| formula | symmetry | theory | result |
|---|---|---|---|
| monoclinic CsSbBr<sub>4</sub> | P2<sub>1</sub>/c | r2SCAN+rVV10 | zz component of the Cs electric-field-gradient tensor in its principal axis system -3.50 ×10²¹ V/m²; Cs quadrupolar asymmetry parameter η<sub>Q</sub> 1; magnitude of e²qQ/h at the Cs site 0.291 MHz; highest pure quadrupole resonance frequency of cesium 0.056 MHz; zz component of the Sb electric-field-gradient tensor in its principal axis system -10.2 ×10²¹ V/m²; Sb quadrupolar asymmetry parameter η<sub>Q</sub> 0.62 |
| SrIrF6 | Fm-3m | r2SCAN meta-GGA | spin splitting between the valence band edges 0.26 eV; width of the fully spin-polarized energy window above the CBM 2.67 eV |